Computed values

Pd in Fm-3m, no. 225, vacancy-trapped iodine, iodine with 12 Pd in its first coordination shell | r²SCAN (remark: run without spin, though r2SCAN would give the crystal moments) | lowest of the three local vibrational mode energies of I (host atoms fixed) 11 meV | energy quantum of the second-highest of the three localised iodine vibrations with the host held fixed 11 meV | highest vibrational mode energy ħω of I (host atoms fixed) 11 meV